## carbon at the coincidence-lattice interface of molybdenum (110) with the aluminum-terminated (0001) face of α-phase Al2O3, one solute atom per 0.77 nm², matched at 11:4 surface cells, rotated by 7.1°, Al2O3 strained by 2.4% and -3.9%
r²SCAN results
remark: not checked against measurements; an idealized interface, with no sites tried inside the Al2O3; the cell's two interfaces act on each other across the thin layer
ΔE_FS of an interstitial solute, bulk Mo site to Mo fracture surface (negative if bound): -1.80 eV

## clean Mo(110), Mo atom (in C5MoO5; bonded to 5 C, and to 2 Mo of the surface) of the adsorbed product of the step Mo(CO)6 → Mo(CO)5* + CO*, coverage 0.89 per nm²
r²SCAN+rVV10 results
remark: the product may have lower forms
distance from Mo to its nearest bonded C neighbour: 2.04 Å
d_max(Mo–C): 2.23 Å
shortest bond length Mo-Mo (to the surface): 2.63 Å
longest bond length Mo-Mo (to the surface): 2.73 Å
z − z(top heavy atom of the adsorbate-free surface): 2.1 Å

## clean Rh(111), F atom (bonded to C; one of 6 alike) of intact adsorbed hexafluoroacetylacetone (enol), coverage 1.01 per nm²
r²SCAN ΔSCF on r²SCAN+rVV10 geometries results
remark: not checked against measurements
core-level F 1s binding-energy shift (relative to F bonded to C in gaseous Hhfac, 1.32 Å from its heavy neighbour, after adding the adsorbate-free surface's work function): -2.30 eV
initial-state part of the F 1s shift (relative to F bonded to C in gaseous Hhfac, 1.32 Å from its heavy neighbour, after adding the adsorbate-free surface's work function): -0.25 eV
final-state (screening) part of the F 1s shift (relative to F bonded to C in gaseous Hhfac, 1.32 Å from its heavy neighbour, after adding the adsorbate-free surface's work function): -2.05 eV

## amorphous oxide with a metal composition of In:Ga:Zn = 2:3:1, In atom (neighbours O at 2.04, 2.16, 2.24, 2.28 and 2.39 Å; nearest metal Zn at 3.24 Å; 3.01 Å from the defect) at interstitial H (charge +1; as a hydroxyl; nearest metals Ga at 2.6 Å, In at 2.6 Å, Ga at 2.7 Å, In at 2.8 Å and In at 3.0 Å)
r²SCAN results
remark: such values missed their lab check, which had only other elements; a learned potential made the glass
indium-115 quadrupolar coupling C_Q: 267 MHz
EFG asymmetry parameter η: 0.13

## gas-phase abstraction Ir(EtCp)(cod) + OH → Ir(cyclo[C(CH2CH2)CHCHCHCH])(cod) + H2O, cod: 1,5-cyclooctadiene
transition-state theory with Eckart tunneling on ωB97M-V//ωB97X-D3(BJ) results
remark: not checked against measurements; overstated, as the saddle lies below the reactants
log10 of the per-collision reaction probability at 100 °C in the high-pressure limit: -2.9
log10 of the per-collision reaction probability at 200 °C in the high-pressure limit: -3.2
log10 of the per-collision reaction probability at 300 °C in the high-pressure limit: -3.4
log10 of the per-collision reaction probability at 400 °C in the high-pressure limit: -3.5

## H interstitial near the amorphous Al2O3/amorphous InGaZn4O7 interface, 2.2 Å into the amorphous InGaZn4O7 from interface 1, bonded to 1 O at charge +1, bonded to 2 Ga at charge -1
TASK results
remark: one site in one model; one charge is only metastable; the same calculation in HSE06 missed its lab check
ε(+1/0) − E_VBM, a-InGaZn4O7: 4.76 eV

## fcc Cu(111) / 1 atomic plane of bcc Mo(110) / fcc Cu(111) junction, listed from the bottom up, matched at 10:8:10 surface cells, strained by up to 1.1%, each crystal's close-packed rows turned from the last one's by 6° then 6°, the two leads aligned
r²SCAN results
remark: an idealized interface
net charge per unit area of the bottom Cu from Bader analysis: -2.1 e/nm²
net Bader charge per unit area of the Mo: 4.3 e/nm²
net sheet charge density of the upper Cu (Bader partitioning): -2.1 e/nm²

## HfO2(-111) (monoclinic, hydroxylated, terminal OH 2.3/nm², bridging OH 2.3/nm²), band of the symmetric W-F stretch of F bonded to W (mixed with the bend of OH bonded to two Hf; one mode per cell) at the reacting site after the step O-H* + WF6 → O-WF5* + HF, 1.3 nm² cell
r²SCAN+rVV10 results
remark: the product may have lower forms
average length of the stretching bonds: 1.848 Å
longitudinal Cartesian force constant between the bonded atoms: 27.2 eV/Å²
relative contribution of the named vibration to the band: 74 %

## SiBr2Cl* → SiBrCl* + Br* on the Si-terminated (10-11) surface of hexagonal MoSi2
rev-vdW-DF2 results
remark: this method missed its lab check; the surface itself rearranges
forward activation barrier from the adsorbed reactant: 0.13 eV

## L12 Pt3Ag in Pm-3m, r2SCAN structure
HSE06 + Boltzmann transport with a constant relaxation time results
remark: the same calculation in r2SCAN missed its lab check on Hall coefficients for a constant mean free path
low-field Hall coefficient R_0 at T = 295 K: -1.70 ×10⁻¹⁰ m³/C

## Al3Li in Pm-3m, interstitial O
r²SCAN results
remark: not checked against measurements
ΔE_f relative to the most stable O site (Al-rich limit set by E_f = 0 for a native defect): 0.00 eV
ΔE_f relative to the most stable O site (Li-rich limit set by E_f = 0 for a native defect): 0.00 eV
formation energy above that of the most favorable O site, for chemical potentials at the middle of their allowed range: 0.00 eV

## cyclo[CH2CH2CH2CH2CH2]* → cyclo[CH2CH2CH2CH2CH]* + H* on Al/Rh-terminated RhAl(110)
harmonic transition-state theory on RPBE//rev-vdW-DF2 results
lg(k_rev/s⁻¹) at 300 °C, site-normalised, unit coverages: 10.4
reactive sticking coefficient at 300 °C (log10): -14.1

## gas-phase Ti(SiH3)4 fragmentation yielding Ti(SiH3)3 and SiH3
PBE0-D3(BJ)//ωB97X-D3(BJ) results
remark: not checked against measurements
bond dissociation energy at 0 K: 1.64 eV

## CH2C adsorbed on Si-terminated ZrSi2(021) (axes c < a < b)
RPBE//rev-vdW-DF2 results
remark: the same calculation in rev-vdW-DF2 missed its lab check
ΔE_f [CH4(g)/H2(g) reference]: 2.92 eV

## gas-phase reaction Nb((CH3)3CN)(N(CH3)2)3 → Nb(N(CH3)2)3 + (CH3)3CN
a collision-limit estimate on CCSD(T)//PBE0-D3(BJ) with Lindemann falloff results
remark: not checked against measurements; a species has a lower, rearranged form
log₁₀ k_ub (s⁻¹), upper bound at T = 300 °C and p(N2) = 100 Pa: -31.3

## Ni(dmap)2 adsorbed on Ni-terminated δ-Ni2Si(100) (axes b < a < c) precovered with 5.1 I per nm², 1.57 nm² cell, dmap: 1-dimethylamino-2-propoxide
optB88-vdW//rev-vdW-DF2 results
remark: the same calculation in rev-vdW-DF2 missed its lab check on clean surfaces; it binds differently on the clean surface
ΔΔE_ads vs. clean surface (positive = weaker binding): 1.38 eV

## chd adsorbed on Si-terminated TiSi(210) (axes b < c < a), chd: 1,3-cyclohexadiene
detailed balance with unit sticking on rev-vdW-DF2 results
remark: this method missed its lab check on binding energies
base-10 logarithm of the desorption rate constant in s⁻¹ at 200 °C: 5.4
base-10 logarithm of the desorption rate constant in s⁻¹ at 300 °C: 7.6
base-10 logarithm of the desorption rate constant in s⁻¹ at 400 °C: 9.1

## O on N's site in a stack of amorphous Al2O3 between TiN(001) electrodes, 4.2 Å inside the electrode from interface 1, at a site bonded to 6 Ti, 8.6×10¹³ per cm²
HSE06 results
remark: one site in one model; only its sign was checked against measurements
change in n-type Schottky barrier height, ΔSBH_n (positive with rising EWF): 0.04 eV

## GaAs in F-43m, in hydrostatic tension
r²SCAN results
deformation energy at mean linear strain ε_m = 0.8%: 2.8 meV atom⁻¹
deformation energy at mean linear strain ε_m = 2%: 17.2 meV atom⁻¹
deformation energy at mean linear strain ε_m = 4%: 64.0 meV atom⁻¹
deformation energy at mean linear strain ε_m = 6%: 134.3 meV atom⁻¹
deformation energy at mean linear strain ε_m = 8%: 223.0 meV atom⁻¹
deformation energy at mean linear strain ε_m = 10%: 325.7 meV atom⁻¹

## ZnO, In–vacancy defect pair (In_{Zn}–V_{Zn}), charge 0, spin 1/2, about C1 symmetry, nucleus: Zn with 4 O at 1.93 to 2.00 Å, 2.0 Å from the atom with the most spin
r²SCAN on HSE06 geometries results
C_Q(⁶⁷Zn): 14.2 MHz
Voronoi spin population of the atom: 0.010 electrons

## Hf(OMe)4 adsorbed on β-Si3N4(0001) with 6.0 F and 6.0 NH per nm², coverage 0.67 per nm², intact
HSE06-D3//r²SCAN+rVV10 results
remark: not checked against measurements; counts from the monomer, though the vapour can be largely dimers; at best metastable, as a reacted form is lower in r2SCAN+rVV10
adsorption energy, negative when adsorption is favourable: -0.88 eV

## 2H-WSe2 in P63/mmc, N on Se's site next to O on Se's site, 2H polytype, at the measured lattice, charge -1, atom: N with 3 W at 2.02 Å and 1 O at 2.40 Å, part of the defect
PBEsol ΔSCF on r²SCAN geometries results
remark: such values missed their lab check
N 1s core-level binding energy shift relative to substitutional N on the Se site in charge state -1: -0.11 eV

## InGaZnO4 in P2/m, substitutional Os on the Ga site (Os_{Ga}), with its cations ordered, net spin 2 μB at charge +1 and 3 μB at charge 0
HSE06 + one-dimensional multiphonon theory results
remark: a lower electronic state was found; other routes probably dominate; near or past the s-wave limit, so it only shows fast capture; such values missed their lab check badly, and real capture can be far faster
direct NMP electron capture cross section, 300 K, charge state +1: 2.9e-16 cm²
direct NMP electron capture cross section, 150 K, charge state +1: 7.4e-18 cm²
direct NMP electron capture cross section, 450 K, charge state +1: 1.5e-15 cm²
electron trapping coefficient at room temperature via direct multiphonon emission, trap charge state +1 prior to capture: 6.8e-09 cm³/s
thermal activation energy of σ_n near 300 K, electron capture at q = +1: 0.12 eV

## substrate-free ZrO2 film with a thickness of 8 cation layers, cut parallel to the (101) plane of the polar Pca21 crystal, polar axis c, with 3 H2O taken up on each face per 37 Å² cell
r²SCAN+rVV10 results
remark: not checked against measurements; it may have no barrier to the lower form; only metastable
separation of cation layers 7 and 8 (layer 1 at the face with positive polarization charge): 1.879 Å

## Ge(OH)3-NHGe(OH)3 + OH⁻ reaction in water (Ge–N cleavage, cluster model of an oxidized Ge nitride surface), 3 further explicit waters, etchant at 1 mol/L, associative path
ωB97M-V/SMD//B3LYP-D4 results
remark: this method missed its lab check
ΔE‡_elec(gas) contribution to ΔG‡ (25 °C): 50.4 kJ mol⁻¹
continuum solvation component of the Gibbs free energy barrier at 25 °C: -8.2 kJ mol⁻¹
ΔZPVE term in ΔG‡ (25 °C): -14.0 kJ mol⁻¹
thermal enthalpy correction to ΔG‡ (excluding ZPE) at 25 °C: -1.6 kJ mol⁻¹
entropic contribution (−TΔS‡) to the Gibbs free energy of activation at 25 °C: 2.1 kJ mol⁻¹

## O-vacancy defect near the interface between Al2O3 and Si(001), 2.8 Å into the amorphous Al2O3 from interface 1, the upper (001) face of Si against Al2O3, at a site bonded to 3 Al
HSE06 results
remark: one site in one model; a nearby site is lower; a lower state of another sort isn't counted; a lower structure may be missing; this method missed its lab check
ε(+2/0) − E_VBM, Si: 0.83 eV
separation of the Si conduction-band bottom from the +2/0 charge-state transition level, E_CBM − ε: 0.29 eV
ε(+2/0) − E_VBM, a-Al2O3: 3.24 eV
E_C − E_t (+2/0, a-Al2O3): 2.20 eV

## the intrinsic stacking fault on (111) in a random zinc-blende Ga0.5Al0.5Sb alloy, without segregation
PBEsol on r²SCAN geometries results
remark: the same calculation in r2SCAN missed its lab check
excess energy of the fault per unit area: 31.1 mJ/m²

## H_i in a-Ga-Zn-O (Ga:Zn = 1:1)
DD-PBE0 results
remark: a learned potential made the glass; not checked against measurements; in r2SCAN it would probably ionise first at some sites; a larger cell would probably lower r2SCAN's barrier at some sites
σ over sites of the lowest single-hop barrier for metal-bonded H to hydroxyl, charge -1: 0.41 eV

## SiO* on Ru(10-15)
detailed balance with unit sticking on RPBE//rev-vdW-DF2 results
remark: the same calculation in rev-vdW-DF2 missed its lab check on binding energies
base-10 logarithm of the desorption rate constant in s⁻¹ at 200 °C: -19.9
base-10 logarithm of the desorption rate constant in s⁻¹ at 300 °C: -13.5
base-10 logarithm of the desorption rate constant in s⁻¹ at 400 °C: -9.1

## β-Ga2O3, F–vacancy defect pair (F_{O}–V_{Ga}), charge 0, spin 1, on the Ga site with 4 O at a mean 1.84 Å and the O site with 3 Ga at a mean 1.91 Å, about C1 symmetry, nucleus: F with 2 Ga at 1.95 to 1.97 Å, part of the defect, 6.33 Å from the atom with the most spin
HSE06 results
Voronoi spin population of the atom: 0.001 electrons
local p-channel spin population (PAW-sphere projection): 0.001 electrons

## aqueous oxidation of the Si-Si bond of Si(SiH3)(SnH3)(OH)-SiH3 (a cluster model of SiGeSn) by peracetic acid, 3 further explicit waters, etchant at 1 mol/L, multistep oxidation
r²SCAN-D4/SMD//B3LYP-D4 results
remark: this method missed its lab check
G_rel of the reactant complex (RC) at 25 °C, with the infinitely separated reactants set to zero: 19.2 kJ mol⁻¹
relative Gibbs free energy of TS1 (Si-O bond forming and 2 H transfers, 25 °C, separated reactants set to zero): 56.8 kJ mol⁻¹
Gibbs free energy of the intermediate (adduct) relative to the separated reactants at 25 °C: 48.7 kJ mol⁻¹
G_rel of TS2 (Si–O formation, Si–Si and O–O scission, 2 × H transfer, 25 °C, zero at isolated reactants): 40.5 kJ mol⁻¹
relative Gibbs energy of the post-reaction complex (25 °C, separated reactants as zero): -488.5 kJ mol⁻¹

## bare, unpassivated (001) surface of the C54 polymorph of TiSi2, C atom (in C3H9Si; bonded to 3 H and Si, and to Ti of the surface) of reacted SiMe3Cl (split into C3H9Si (on Si and Ti) and Cl (on Ti)), coverage 0.64 per nm²
r²SCAN ΔSCF on r²SCAN+rVV10 geometries results
remark: not checked against measurements; the thin slab distorts; the surface is metastable, as it has a lower form; other products may be lower
ΔBE(C 1s) vs. C bonded to 3 H and Si in Me3SiCl(g) after adding Φ of the adsorbate-free surface: -1.80 eV
initial-state part of the C 1s shift (relative to C bonded to 3 H and Si in gaseous SiMe3Cl, after adding the adsorbate-free surface's work function): 0.66 eV
final-state (screening) part of the C 1s shift (relative to C bonded to 3 H and Si in gaseous SiMe3Cl, after adding the adsorbate-free surface's work function): -2.46 eV